Relaxed structures from a DFT study of the reaction Si-O + H2S → Si-SH + H-O of one molecule with one Si-O bond in amorphous SiO2 with one OH group to six Si (modelled as Si36O75H6)

They can include metastable forms, forms that only their symmetry keeps from distorting, and reference structures, such as a clean host or a free molecule. Many lattices were held, and may come from another functional. Learned potentials proposed many of the starting structures, and made any amorphous part.

A cell of the film after the reaction (8 H, 75 O, 1 S and 36 Si atoms), relaxed in r2SCAN+rVV10:
120
Lattice="11.6697 0.0801 -0.1627 0.0801 11.7104 -0.3259 -0.1618 -0.3244 12.2447" pbc="T T T"
O 9.474 11.54 -0.386
H 3.401 6.513 -0.16
H 11.121 6.532 -0.245
O 7.994 6.761 -0.102
O 1.671 8.402 0.144
O 0.173 0.55 0.327
Si 1.693 1.058 0.374
Si 1.515 4.201 0.367
H 10.918 4.229 0.427
O 11.677 4.833 0.47
O 9.786 2.347 0.555
Si 5.489 2.796 0.628
O 1.674 2.63 0.665
O 7.112 2.84 0.654
Si 10.36 0.824 0.777
O 4.954 1.265 0.858
O 2.506 4.94 1.409
O 2.542 0.322 1.527
Si 8.256 6.969 1.474
Si 1.392 8.579 1.745
O 4.895 3.675 1.835
O 9.702 6.288 1.817
O 4.69 10.657 1.926
Si 4.098 0.448 1.989
O 8.397 8.497 2.048
O 0.391 9.832 1.959
O 0.646 7.212 2.236
O 7.001 6.285 2.272
O 10.377 0.613 2.376
Si 3.683 4.563 2.438
O 2.799 8.828 2.512
H 0.525 10.471 2.67
Si 10.956 6.754 2.765
O 5.386 8.311 2.758
O 4.337 5.933 2.925
Si 4.251 9.437 2.901
Si 5.692 6.766 3.11
O 4.114 1.232 3.386
Si 9.005 8.794 3.538
O 11.314 5.452 3.643
O 10.946 2.851 3.687
O 3.056 3.683 3.65
O 10.395 7.971 3.692
Si 10.72 1.252 3.817
O 9.208 10.351 3.855
Si 3.659 2.384 4.404
O 4.234 9.957 4.443
O 0.433 0.443 4.477
Si 10.697 4.235 4.482
O 5.992 6.598 4.694
O 8.002 8.259 4.674
O 9.107 4.432 4.837
O 9.547 1.021 4.908
Si 8.676 11.451 4.929
O 7.054 0.107 4.994
O 4.986 2.774 5.217
O 2.53 1.806 5.402
H 6.345 0.007 5.646
Si 7.068 7.372 5.611
Si 1.434 0.676 5.743
O 2.247 10.989 5.8
O 11.478 4.201 5.905
Si 3.769 10.424 5.91
Si 8.313 4.696 6.237
O 7.906 6.245 6.397
O 7.058 3.725 6.451
O 8.899 10.957 6.466
Si 5.494 3.373 6.612
O 6.351 8.35 6.65
O 4.649 -0.063 6.777
O 4.622 4.696 6.924
O 0.562 1.211 6.975
O 3.918 9.226 6.994
Si 10.985 4.511 7.411
O 9.361 4.461 7.461
Si 5.157 8.445 7.724
O 5.295 2.266 7.785
O 2.388 5.843 7.827
Si 9.71 11.247 7.831
O 11.473 5.946 7.928
O 11.049 10.33 7.855
O 1.036 8.178 7.957
Si 3.958 5.559 8.109
Si 4.658 0.835 8.157
O 10.017 1.12 8.168
Si 11.5 1.748 8.169
O 4.689 6.987 8.213
O 11.512 3.34 8.368
Si 1.158 6.651 8.475
O 3.141 0.966 8.732
Si 0.577 9.496 8.787
H 8.88 5.554 8.903
O 1.853 10.486 8.905
O 5.769 9.219 8.984
O 8.874 10.932 9.168
O 5.52 0.122 9.31
O 4.088 4.679 9.452
O 0.627 1.103 9.603
Si 2.017 0.304 9.683
O 8.775 6.039 9.737
Si 5.64 10.504 9.943
O 1.314 6.699 10.111
O 0.124 9.016 10.277
O 6.508 4.856 10.426
H 1.62 5.001 10.672
O 8.058 1.394 10.809
Si 4.951 4.641 10.812
O 4.323 10.253 10.821
Si 8.246 -0.232 10.913
Si 7.963 5.358 10.935
O 6.946 10.705 10.874
O 1.823 4.148 11.096
H 3.781 10.991 11.139
Si 0.512 7.708 11.161
O 2.369 0.401 11.261
O 4.79 3.156 11.492
O 8.678 3.984 11.48
O 10.857 7.077 11.565
Si 8.293 2.5 11.979
S 4.561 6.371 11.964

A cell of the film with the gas or its products, at a minimum along the reaction's path (8 H, 75 O, 1 S and 36 Si atoms), relaxed in r2SCAN+rVV10:
120
Lattice="11.7475 0.0264 -0.0917 0.0264 11.8436 -0.0586 -0.0916 -0.0584 12.0127" pbc="T T T"
Si 2.977 6.48 0.089
O 2.217 7.897 0.211
Si 5.611 10.437 0.192
O 9.134 10.735 0.243
Si 10.014 7.468 0.377
Si 9.515 0.424 0.592
O 2.031 5.277 0.585
O 9.62 5.918 0.577
O 0.647 9.941 0.659
O 11.136 0.448 0.768
Si 10.012 4.391 0.933
O 4.367 6.652 0.897
O 6.041 11.759 1.022
Si 2.767 1.661 1.117
O 4.959 9.302 1.131
O 1.97 0.275 1.303
Si 0.595 11.347 1.435
O 11.488 4.385 1.579
O 1.878 2.883 1.655
Si 1.344 4.396 1.745
O 10.196 8.201 1.8
O 8.926 3.717 1.934
Si 4.811 7.87 1.862
O 8.955 1.039 1.991
O 4.143 1.588 1.954
Si 5.627 1.023 2.205
O 6.688 2.239 2.199
O 6.247 7.507 2.524
Si 8.26 2.384 2.59
O 7.532 9.854 2.835
O 3.619 8.003 2.959
O 0.4 11.038 3.011
O 1.777 5.113 3.12
H 7.042 10.645 3.11
Si 10.125 7.91 3.371
Si 7.194 8.417 3.484
O 5.71 0.219 3.627
O 10.95 6.556 3.697
O 8.581 7.657 3.8
O 10.776 9.158 4.146
O 8.411 2.491 4.216
Si 3.247 8.839 4.281
Si 0.342 10.067 4.298
O 4.064 10.213 4.26
O 1.664 9.098 4.388
Si 1.91 4.638 4.648
O 2.171 3.037 4.651
O 7.018 4.592 4.701
O 4.884 2.783 4.779
Si 4.731 11.587 4.752
H 5.382 3.612 4.864
O 6.376 8.601 4.863
O 3.449 0.733 5.036
O 9.713 4.62 4.965
H 6.775 5.435 5.123
Si 10.868 5.719 5.078
Si 8.352 3.794 5.195
Si 3.453 2.319 5.334
O 0.527 4.941 5.439
O 3.183 5.311 5.37
H 3.298 6.275 5.459
O 3.863 7.953 5.538
O 0.204 10.973 5.623
Si 5.441 8.005 6.018
O 5.592 11.387 6.102
O 10.554 6.802 6.229
O 5.981 6.504 6.359
H 0.285 3.033 6.734
O 8.255 3.535 6.806
O 3.185 2.527 6.927
Si 0.045 10.75 7.217
O 5.576 8.995 7.266
O 11.479 2.88 7.413
O 5.134 4.186 7.389
Si 6.122 10.523 7.364
O 7.73 10.498 7.386
O 10.316 10.27 7.515
O 1.162 9.654 7.62
Si 5.761 5.633 7.731
Si 9.985 6.958 7.737
O 8.806 8.09 7.738
O 0.331 0.292 8.023
Si 3.76 3.582 7.985
Si 8.937 9.684 8.101
Si 8.401 4.331 8.223
O 9.588 5.44 8.189
O 2.761 4.835 8.275
O 7.124 5.305 8.492
O 2.183 7.389 8.512
Si 0.122 1.758 8.639
O 4.727 6.529 8.578
O 11.086 7.573 8.732
O 5.532 11.116 8.745
H 0.166 4.496 8.838
Si 1.926 8.956 8.841
Si 3.183 6.229 8.991
O 3.406 9.582 9.013
H 11.651 6.937 9.219
O 3.151 0.307 9.382
O 1.448 2.206 9.45
O 3.998 2.814 9.389
O 8.534 3.25 9.421
O 10.67 1.777 9.611
Si 4.149 10.897 9.557
O 8.831 9.944 9.695
Si 2.903 1.772 9.982
S 0.198 4.996 10.084
O 1.107 9.185 10.214
H 1.376 4.439 10.358
Si 9.489 2.449 10.467
O 3.23 6.076 10.58
O 4.39 10.807 11.142
Si 8.349 9.656 11.209
O 8.85 1.226 11.335
O 6.753 9.797 11.353
O 3.012 1.838 11.575
O 9.97 3.477 11.596
O 11.327 7.636 11.62
O 8.734 8.131 11.582
Si 0.826 8.641 11.704

A cell of the film with the gas or its products, at a minimum along the reaction's path (8 H, 75 O, 1 S and 36 Si atoms), relaxed in r2SCAN+rVV10:
120
Lattice="11.7475 0.0264 -0.0917 0.0264 11.8436 -0.0586 -0.0916 -0.0584 12.0127" pbc="T T T"
Si 2.96 6.44 0.087
Si 5.595 10.475 0.155
O 2.02 7.736 0.316
O 9.142 10.739 0.253
Si 9.963 7.472 0.372
O 9.614 5.913 0.535
Si 9.537 0.426 0.6
O 2.181 5.119 0.574
O 0.645 9.929 0.622
O 11.159 0.438 0.775
Si 10.049 4.394 0.885
O 4.352 6.698 0.871
O 6.029 11.792 0.987
Si 2.76 1.632 1.121
O 4.975 9.328 1.1
O 2.006 0.22 1.302
Si 0.615 11.319 1.427
O 11.527 4.439 1.52
O 1.818 2.801 1.693
Si 1.38 4.348 1.737
Si 4.813 7.899 1.837
O 10.349 8.136 1.784
O 4.15 1.611 1.942
O 8.974 3.707 1.893
O 8.972 1.037 1.998
Si 5.638 1.047 2.186
O 6.71 2.256 2.183
O 6.245 7.527 2.501
Si 8.285 2.397 2.574
O 7.554 9.858 2.832
O 3.622 8.037 2.932
O 0.418 10.999 2.999
O 1.787 5.081 3.112
H 7.052 10.646 3.095
Si 10.18 7.873 3.357
Si 7.221 8.409 3.458
O 5.732 0.227 3.598
O 10.982 6.523 3.733
O 8.616 7.639 3.706
O 10.81 9.124 4.141
O 8.438 2.523 4.197
Si 3.284 8.841 4.28
Si 0.365 10.048 4.301
O 4.128 10.198 4.268
O 1.705 9.11 4.417
O 2.217 3.011 4.632
Si 1.93 4.605 4.641
O 7.019 4.602 4.688
Si 4.782 11.584 4.743
O 4.924 2.758 4.798
H 5.411 3.595 4.871
O 6.447 8.557 4.866
O 3.489 0.71 5.041
O 9.699 4.655 5.036
H 6.76 5.427 5.136
Si 10.902 5.702 5.122
Si 8.345 3.803 5.202
Si 3.486 2.297 5.338
O 0.54 4.869 5.441
O 3.188 5.3 5.367
H 3.304 6.264 5.454
O 3.912 7.928 5.51
O 0.191 10.96 5.616
Si 5.484 7.985 6.012
O 5.671 11.389 6.076
O 10.669 6.805 6.279
O 6.013 6.485 6.374
H 0.275 3.201 6.799
O 8.21 3.511 6.805
O 3.195 2.503 6.926
O 5.595 8.998 7.245
Si 0.041 10.757 7.213
O 11.445 2.913 7.416
O 5.136 4.162 7.383
Si 6.133 10.525 7.366
O 10.316 10.273 7.534
O 7.736 10.494 7.467
O 1.141 9.655 7.632
Si 5.756 5.61 7.739
Si 10 6.935 7.744
O 8.813 8.067 7.721
O 0.331 0.315 7.985
Si 3.768 3.555 7.992
O 9.551 5.426 8.142
Si 8.954 9.654 8.123
Si 8.379 4.31 8.22
O 2.764 4.795 8.291
O 2.206 7.371 8.4
O 7.102 5.272 8.528
Si 0.118 1.777 8.609
O 4.711 6.505 8.56
O 11.131 7.497 8.738
O 5.492 11.144 8.712
Si 1.943 8.911 8.8
H 0.09 4.705 8.931
Si 3.158 6.212 8.973
O 3.41 9.571 8.968
O 3.092 0.293 9.377
O 1.439 2.228 9.429
O 4.011 2.773 9.39
O 8.537 3.23 9.416
Si 4.115 10.897 9.527
O 10.673 1.751 9.592
H 10.989 7.561 9.701
O 8.904 9.833 9.736
Si 2.882 1.766 9.978
S 0.323 5.157 10.17
O 1.182 9.1 10.214
Si 9.507 2.439 10.451
H 0.904 4.013 10.54
O 3.242 6.192 10.566
O 4.356 10.814 11.114
Si 8.33 9.661 11.237
O 8.873 1.233 11.347
O 6.742 9.883 11.289
O 11.152 7.771 11.436
O 2.968 1.833 11.574
O 10.033 3.477 11.551
O 8.596 8.139 11.727
Si 0.786 8.61 11.688

A cell of the film after the reaction (8 H, 75 O, 1 S and 36 Si atoms), relaxed in r2SCAN+rVV10:
120
Lattice="11.7475 0.0264 -0.0917 0.0264 11.8436 -0.0586 -0.0916 -0.0584 12.0127" pbc="T T T"
Si 5.626 10.494 0.153
O 9.141 10.782 0.202
Si 3.026 6.618 0.278
Si 9.948 7.451 0.405
O 9.516 5.903 0.506
Si 9.503 0.459 0.632
O 2.318 5.244 0.641
O 2.115 7.905 0.558
O 0.566 10.004 0.567
Si 10.055 4.399 0.737
O 11.125 0.515 0.791
O 4.524 6.801 0.844
O 6.063 11.844 0.927
Si 2.782 1.652 1.091
O 5.037 9.411 1.197
O 1.979 0.266 1.264
O 11.557 4.494 1.303
Si 0.584 11.377 1.406
O 1.858 2.861 1.606
O 9.053 3.609 1.749
Si 1.385 4.392 1.66
O 4.151 1.597 1.944
Si 4.958 7.959 1.894
O 10.087 8.109 1.866
O 8.924 0.979 2.061
O 6.708 2.292 2.144
Si 5.657 1.064 2.156
Si 8.287 2.403 2.538
O 6.4 7.601 2.517
O 3.743 7.926 2.971
O 0.409 11.046 2.979
O 1.644 5.078 3.086
O 7.631 9.903 3.146
H 7.068 10.686 3.264
Si 10.14 7.877 3.448
O 5.765 0.216 3.558
Si 7.256 8.42 3.64
O 10.989 6.554 3.817
O 8.629 7.652 3.984
O 8.404 2.613 4.149
O 10.828 9.156 4.126
Si 3.292 8.803 4.245
O 4.183 10.13 4.164
O 1.72 9.107 4.272
Si 0.389 10.062 4.258
O 2.154 2.982 4.547
Si 1.888 4.582 4.591
O 4.851 2.712 4.71
O 7.011 4.708 4.689
Si 4.768 11.539 4.654
O 3.432 0.632 4.831
H 5.253 3.581 4.856
O 6.343 8.409 4.963
O 9.706 4.649 5.065
Si 3.406 2.2 5.205
Si 8.31 3.861 5.194
O 3.225 5.265 5.176
H 6.697 5.459 5.219
Si 10.905 5.699 5.191
H 3.252 6.199 5.445
O 0.558 4.876 5.475
O 3.784 7.958 5.568
O 0.286 10.919 5.614
O 5.569 11.351 6.045
Si 5.337 7.938 6.111
O 10.662 6.729 6.407
O 5.741 6.434 6.543
O 3.126 2.271 6.808
O 8.129 3.531 6.785
H 0.306 3.233 6.927
Si 0.011 10.727 7.197
O 5.027 3.987 7.275
O 5.496 8.982 7.311
Si 6.058 10.51 7.345
O 10.255 10.262 7.421
O 7.664 10.461 7.383
O 11.437 2.946 7.511
O 8.783 8.068 7.725
O 1.06 9.631 7.732
Si 3.6 3.432 7.805
O 2.544 4.663 7.837
Si 5.518 5.429 7.81
Si 9.921 6.894 7.844
O 0.257 0.305 7.941
Si 8.905 9.667 8.063
Si 8.229 4.281 8.233
O 9.397 5.404 8.234
O 2.151 7.325 8.301
Si 0.007 1.72 8.647
O 6.906 5.172 8.56
O 5.442 11.146 8.696
O 4.381 6.046 8.765
Si 1.915 8.835 8.827
Si 2.663 5.913 8.933
H 0.366 4.608 8.983
O 10.909 7.468 8.97
O 3.367 9.537 8.992
O 3.769 2.823 9.293
O 3.056 0.273 9.397
O 8.369 3.167 9.399
O 10.471 1.64 9.516
H 11.488 6.838 9.454
Si 4.077 10.874 9.53
O 1.257 2.075 9.602
O 8.845 9.953 9.66
Si 2.778 1.744 9.986
S 0.941 5.148 10.071
O 1.22 8.904 10.284
Si 9.411 2.444 10.41
H 4.199 6.704 10.433
O 3.256 6.556 10.651
O 4.363 10.758 11.112
Si 8.361 9.691 11.177
O 10.067 3.604 11.319
O 6.76 9.838 11.311
O 8.815 1.355 11.46
O 3.061 1.828 11.559
O 8.723 8.174 11.589
O 11.3 7.598 11.727
Si 0.799 8.592 11.797

A cell of the film with the gas or its products, at a minimum along the reaction's path (8 H, 75 O, 1 S and 36 Si atoms), relaxed in r2SCAN+rVV10:
120
Lattice="11.6697 0.0801 -0.1627 0.0801 11.7104 -0.3259 -0.1618 -0.3244 12.2447" pbc="T T T"
O 9.475 11.714 -0.33
O 7.961 6.909 -0.151
O 1.89 2.865 -0.047
Si 1.899 4.456 0.202
O 1.598 8.614 0.228
Si 1.622 1.314 0.287
O 0.055 1.049 0.394
Si 5.262 2.598 0.418
O 6.864 2.65 0.506
O 9.531 2.578 0.498
O 4.783 1.074 0.755
Si 10.229 1.133 0.818
Si 8.254 7.089 1.42
O 4.568 3.566 1.497
O 2.331 0.868 1.677
O 2.204 4.755 1.758
O 9.661 6.337 1.773
Si 1.258 8.654 1.818
O 4.22 10.667 1.87
Si 3.882 0.527 2.01
O 8.442 8.612 1.992
O 0.294 9.926 2.087
O 6.982 6.448 2.21
O 0.515 7.248 2.174
O 10.265 0.891 2.412
Si 3.657 4.523 2.433
O 4.386 5.933 2.576
O 5.233 8.396 2.681
O 2.61 8.766 2.71
Si 10.878 6.78 2.774
H 6.831 1.798 2.949
Si 4.051 9.46 2.941
H 0.394 10.498 2.861
Si 5.626 6.854 2.991
S 7.464 2.946 3.231
O 4.285 1.278 3.364
Si 8.974 8.846 3.521
O 11.252 5.499 3.669
O 10.331 7.984 3.723
O 3.416 3.78 3.835
Si 10.653 1.358 3.905
O 9.209 10.382 3.902
O 10.976 2.938 3.964
O 0.349 0.463 4.496
Si 3.819 2.355 4.466
H 7.532 2.611 4.521
O 4.179 10.037 4.458
Si 10.689 4.364 4.649
O 5.845 6.663 4.589
O 7.893 8.273 4.561
O 7.027 0.064 5.038
O 9.512 1.041 5.011
O 9.102 4.557 5.006
Si 8.658 11.454 4.993
O 2.54 1.793 5.262
O 5.094 2.539 5.412
Si 6.932 7.431 5.512
H 6.32 0.023 5.697
Si 1.406 0.743 5.706
O 2.185 11.053 5.811
Si 3.712 10.503 5.934
O 11.453 4.479 6.077
Si 8.267 4.83 6.377
O 7.726 6.34 6.388
O 6.241 8.472 6.508
O 8.866 10.959 6.528
O 7.066 3.783 6.594
Si 5.52 3.342 6.729
O 4.581 0.021 6.806
O 0.623 1.417 6.934
O 4.539 4.625 6.851
O 3.858 9.304 7.012
O 9.301 4.705 7.624
Si 10.925 4.651 7.598
Si 5.107 8.469 7.65
O 11.114 10.332 7.732
Si 9.781 11.246 7.829
O 2.351 5.795 7.914
O 1.057 8.16 7.931
O 5.353 2.293 7.953
Si 3.946 5.545 8.037
O 4.645 6.983 8.026
O 10.098 1.111 8.144
Si 4.732 0.833 8.235
Si 11.553 1.801 8.167
O 11.472 5.992 8.273
O 11.41 3.379 8.458
Si 1.207 6.693 8.613
Si 0.642 9.527 8.699
O 1.924 10.51 8.751
O 3.294 0.958 8.969
O 5.767 9.117 8.96
H 8.108 5.813 9.093
O 5.728 0.018 9.193
O 9.049 10.924 9.222
O 4.249 4.695 9.361
O 0.744 1.145 9.553
O 7.267 5.886 9.566
Si 2.073 0.244 9.747
Si 5.762 10.441 9.87
O 1.473 6.934 10.196
O 0.205 9.202 10.232
O 8.012 1.394 10.694
O 4.407 10.332 10.724
O 7.055 10.627 10.824
Si 8.31 -0.206 10.904
Si 4.362 4.383 10.917
Si 7.199 5.438 11.115
O 4.638 2.787 11.188
Si 0.565 7.909 11.159
O 8.054 4.051 11.303
H 11.403 4.261 11.314
O 2.187 0.149 11.356
O 10.82 7.32 11.41
H 4.257 11.001 11.405
O 5.636 5.199 11.51
O 2.959 4.787 11.608
H 10.912 6.456 11.845
Si 8.038 2.538 11.855
O 0.279 4.731 12.054

A cell of the film with the gas or its products, at a minimum along the reaction's path (8 H, 75 O, 1 S and 36 Si atoms), relaxed in r2SCAN+rVV10:
120
Lattice="11.6697 0.0801 -0.1627 0.0801 11.7104 -0.3259 -0.1618 -0.3244 12.2447" pbc="T T T"
Si 8.284 3.001 -0.191
O 2.017 2.845 -0.05
Si 1.994 4.45 -0.147
O 9.451 0.116 0.027
O 7.858 7.032 -0.022
O 1.497 8.825 0.209
Si 1.685 1.302 0.252
O 0.12 1.111 0.488
Si 5.396 2.644 0.491
O 9.615 2.664 0.676
O 4.949 1.101 0.815
O 6.977 2.786 0.764
Si 10.296 1.194 0.907
O 2.269 5.039 1.329
O 4.545 3.629 1.431
O 2.456 0.786 1.573
Si 8.125 7.029 1.563
O 9.557 6.291 1.834
Si 1.134 8.687 1.78
O 4.322 10.641 1.883
Si 3.987 0.497 2
O 0.46 7.216 2.029
O 0.12 9.903 2.12
Si 3.475 4.508 2.269
O 6.841 6.294 2.264
O 8.28 8.491 2.273
O 10.271 0.886 2.491
O 5.072 8.251 2.56
O 2.498 8.825 2.648
Si 10.879 6.704 2.702
O 4.25 5.771 2.855
Si 3.988 9.401 2.877
H 11.616 10.266 2.864
Si 5.494 6.765 3.044
O 4.247 1.314 3.374
O 2.798 3.557 3.387
O 11.301 5.349 3.485
O 10.457 7.935 3.693
Si 8.995 8.64 3.735
Si 10.376 1.268 4.052
O 9.059 10.184 4.15
Si 3.127 2.188 4.169
O 10.889 2.799 4.222
O 1.857 1.227 4.36
H 6.375 2.054 4.432
O 4.127 9.901 4.417
S 6.275 3.391 4.601
Si 10.764 4.363 4.641
O 5.755 6.788 4.632
O 11.375 0.198 4.807
O 8.961 1.052 4.815
O 8.201 7.773 4.828
O 6.83 11.526 4.82
O 9.214 4.67 5.032
Si 8.412 11.365 5.057
H 6.13 11.346 5.465
Si 1.159 0.471 5.601
Si 6.944 7.203 5.63
O 3.574 2.534 5.671
O 2.069 10.853 5.729
Si 3.615 10.341 5.883
O -0.031 4.594 6.146
Si 4.924 3.224 6.225
H 7.73 2.633 6.514
Si 8.482 4.744 6.494
O 7.347 5.884 6.467
O 4.603 4.744 6.642
O 6.435 8.412 6.563
O 8.771 11.087 6.617
O 4.437 -0.108 6.734
O 0.988 1.495 6.845
O 3.917 9.137 6.935
O 8.064 3.312 7.11
O 5.339 2.243 7.457
Si 11.156 4.861 7.523
O 9.588 5.248 7.582
Si 5.233 8.461 7.641
O 11.128 10.326 7.607
Si 9.889 11.371 7.748
O 10.336 1.168 7.809
O 1.224 8.235 7.882
Si 4.746 0.851 8.035
Si 4.218 5.537 7.992
O 2.645 5.898 8.008
Si 0.082 1.83 8.148
O 4.945 6.955 8.111
O 11.494 3.471 8.274
O 0.164 5.947 8.525
Si 1.501 6.823 8.648
Si 0.7 9.602 8.589
O 1.947 10.639 8.603
O 5.88 0.146 8.935
O 3.412 1.038 8.941
O 5.781 9.264 8.908
O 4.627 4.497 9.15
H 8.365 5.927 9.22
O 9.318 11.275 9.244
O 0.855 1.311 9.457
Si 2.14 0.339 9.664
O 7.503 5.99 9.655
Si 5.885 10.648 9.711
O 0.247 9.302 10.121
O 1.732 7.169 10.216
O 4.548 10.696 10.599
O 7.198 10.783 10.639
H 0.097 4.297 10.701
Si 4.572 4.27 10.734
O 8.062 1.588 10.838
Si 8.438 -0.003 10.9
Si 0.632 8.038 11.076
O 4.916 2.729 11.186
O 3.056 4.61 11.162
Si 7.276 5.538 11.179
O 10.941 7.288 11.193
O 2.148 0.147 11.263
H 4.532 11.329 11.334
O 5.688 5.231 11.412
O 8.141 4.189 11.51
H 11.088 6.376 11.499
O 0.395 4.649 11.554

A cell of the film after the reaction (8 H, 75 O, 1 S and 36 Si atoms), relaxed in r2SCAN+rVV10:
120
Lattice="11.6697 0.0801 -0.1627 0.0801 11.7104 -0.3259 -0.1618 -0.3244 12.2447" pbc="T T T"
O 2.031 2.843 -0.103
Si 1.988 4.45 -0.133
O 9.463 0.115 -0.009
O 7.869 7.036 -0.048
Si 1.696 1.309 0.243
O 1.465 8.776 0.163
O 0.126 1.13 0.456
Si 5.382 2.644 0.481
O 9.606 2.652 0.669
O 6.967 2.778 0.74
O 4.939 1.101 0.804
Si 10.305 1.186 0.881
O 4.538 3.629 1.426
O 2.238 4.995 1.362
Si 8.125 7.042 1.541
O 2.451 0.823 1.584
Si 1.132 8.656 1.743
O 9.549 6.291 1.82
O 4.3 10.643 1.863
Si 3.982 0.506 2.001
O 0.454 7.189 2.018
O 0.129 9.882 2.081
O 6.84 6.309 2.238
O 8.288 8.508 2.238
Si 3.477 4.502 2.283
O 10.294 0.847 2.455
O 5.085 8.263 2.569
O 2.505 8.795 2.595
Si 10.866 6.7 2.697
O 4.247 5.788 2.825
H 11.62 10.24 2.826
Si 3.98 9.4 2.857
Si 5.498 6.769 3.034
O 4.265 1.306 3.377
O 2.833 3.562 3.425
O 11.254 5.352 3.506
O 10.454 7.947 3.67
Si 8.995 8.66 3.704
Si 10.386 1.249 4.012
O 9.074 10.199 4.127
Si 3.167 2.187 4.195
O 10.9 2.781 4.152
O 1.886 1.234 4.379
O 4.093 9.903 4.397
H 6.629 2.167 4.523
S 6.252 3.461 4.56
Si 10.738 4.319 4.631
O 5.77 6.759 4.622
O 11.388 0.199 4.789
O 8.964 1.054 4.757
O 8.188 7.796 4.789
O 6.828 11.469 4.781
Si 8.412 11.383 5.024
O 9.187 4.568 5.058
H 6.133 11.417 5.454
Si 1.167 0.47 5.598
Si 6.955 7.209 5.612
O 3.618 2.523 5.695
O 2.068 10.853 5.742
Si 3.616 10.343 5.872
O -0.047 4.517 6.134
Si 4.977 3.223 6.237
Si 8.427 4.686 6.498
O 7.41 5.93 6.476
O 6.426 8.405 6.549
O 4.625 4.743 6.65
O 8.792 11.132 6.584
O 4.446 -0.109 6.724
O 0.983 1.482 6.851
O 3.916 9.137 6.921
O 7.765 3.308 7.036
O 5.332 2.244 7.492
Si 11.165 4.804 7.511
O 9.572 5.037 7.613
Si 5.228 8.456 7.629
O 11.162 10.411 7.581
Si 9.896 11.423 7.721
O 10.313 1.248 7.83
O 1.19 8.248 7.826
H 7.978 3.039 7.94
Si 4.74 0.845 8.034
Si 4.19 5.54 7.978
O 2.613 5.901 7.952
O 4.918 6.959 8.112
Si 0.11 1.823 8.167
O 0.105 5.98 8.427
O -0.053 3.396 8.481
Si 1.461 6.828 8.578
Si 0.693 9.608 8.564
O 1.982 10.588 8.632
O 5.876 0.142 8.936
O 3.405 1.013 8.943
O 5.788 9.257 8.894
O 4.573 4.512 9.156
H 8.382 6.02 9.246
O 9.311 11.29 9.209
O 0.843 1.233 9.466
O 7.498 5.958 9.632
Si 2.154 0.296 9.679
Si 5.888 10.637 9.704
O 0.196 9.278 10.079
O 1.682 7.149 10.153
O 4.559 10.674 10.602
O 7.207 10.78 10.623
H 0.103 4.278 10.712
Si 4.552 4.288 10.74
O 8.068 1.597 10.81
Si 8.441 -0.002 10.873
Si 0.589 8.01 11.029
O 10.897 7.26 11.146
O 4.897 2.743 11.179
O 3.057 4.655 11.209
Si 7.276 5.536 11.168
O 2.168 0.123 11.28
H 4.542 11.302 11.341
O 5.692 5.235 11.398
O 8.14 4.184 11.497
H 11.05 6.36 11.486
O 0.389 4.646 11.562
Si 8.118 2.672 12.045

A cell of the film after the gas was taken out (6 H, 75 O and 36 Si atoms), relaxed in r2SCAN+rVV10:
117
Lattice="11.6697 0.0801 -0.1627 0.0801 11.7104 -0.3259 -0.1618 -0.3244 12.2447" pbc="T T T"
O 9.499 11.73 -0.339
O 7.938 6.969 -0.152
O 1.96 2.86 -0.045
Si 1.918 4.452 0.189
O 1.576 8.57 0.201
Si 1.636 1.321 0.296
O 0.062 1.104 0.401
Si 5.289 2.621 0.507
O 9.521 2.581 0.606
O 6.883 2.693 0.709
O 4.782 1.091 0.77
Si 10.244 1.133 0.837
Si 8.222 7.118 1.424
O 4.555 3.576 1.571
O 2.329 0.86 1.689
O 2.169 4.77 1.752
O 9.628 6.357 1.763
Si 1.243 8.637 1.79
O 4.215 10.666 1.877
Si 3.884 0.527 2.018
O 8.412 8.632 2.016
O 0.286 9.919 2.036
O 6.953 6.445 2.203
O 0.49 7.241 2.166
O 10.285 0.829 2.419
Si 3.601 4.53 2.466
O 4.348 5.931 2.631
O 5.213 8.389 2.669
O 2.593 8.759 2.683
Si 10.848 6.782 2.765
H 0.355 10.462 2.833
Si 4.032 9.452 2.934
Si 5.603 6.855 2.999
O 4.279 1.283 3.367
Si 8.964 8.866 3.538
O 11.217 5.485 3.639
O 10.312 7.982 3.724
Si 10.677 1.329 3.899
O 11.022 2.907 3.885
O 3.32 3.764 3.851
O 9.237 10.395 3.927
O 0.349 0.427 4.534
Si 3.796 2.351 4.466
O 4.155 10.002 4.461
Si 10.687 4.313 4.592
O 5.846 6.67 4.593
O 7.875 8.311 4.579
O 9.091 4.423 4.935
O 7.012 0.021 4.969
O 9.481 1.091 4.964
Si 8.644 11.494 4.972
O 2.56 1.747 5.295
O 5.107 2.591 5.351
Si 6.955 7.408 5.515
H 6.309 0.128 5.623
Si 1.418 0.705 5.735
O 2.183 11.009 5.842
Si 3.717 10.469 5.945
O 11.459 4.431 6.017
Si 8.287 4.758 6.311
O 7.799 6.287 6.296
O 8.852 11.055 6.526
O 7.066 3.759 6.581
O 6.28 8.39 6.575
Si 5.518 3.344 6.704
O 4.573 0.005 6.795
O 4.553 4.638 6.855
O 0.645 1.397 6.958
O 3.895 9.276 7.026
Si 10.945 4.638 7.537
O 9.322 4.641 7.562
Si 5.129 8.437 7.694
O 11.073 10.358 7.751
Si 9.764 11.311 7.835
O 5.33 2.28 7.91
O 2.355 5.804 7.893
O 1.044 8.183 7.91
Si 3.944 5.529 8.056
O 4.645 6.967 8.11
Si 4.739 0.815 8.221
O 10.12 1.167 8.167
O 11.46 6.011 8.173
Si -0.081 1.746 8.348
O 11.476 3.414 8.444
Si 1.194 6.704 8.566
Si 0.609 9.537 8.695
O 1.893 10.516 8.758
O 3.318 0.929 8.991
O 5.78 9.113 8.994
H 8.175 5.663 9.098
O 5.764 0.013 9.162
O 9.008 11.022 9.222
O 4.222 4.637 9.362
O 0.775 1.179 9.577
O 7.347 5.834 9.569
Si 2.08 0.237 9.764
Si 5.776 10.459 9.87
O 1.429 6.905 10.159
O 0.171 9.178 10.22
O 4.406 10.389 10.705
O 7.948 1.443 10.81
O 7.052 10.65 10.845
Si 8.29 -0.157 10.932
Si 4.391 4.389 10.928
Si 7.215 5.462 11.133
Si 0.532 7.877 11.135
H -0.088 4.329 11.203
O 4.73 2.817 11.258
O 2.175 0.127 11.372
O 8.035 4.077 11.429
O 10.786 7.291 11.386
H 4.271 11.061 11.387
O 5.635 5.27 11.479
O 2.994 4.79 11.627
H 10.863 6.45 11.866
Si 8.017 2.568 11.992
O 0.303 4.709 12.002
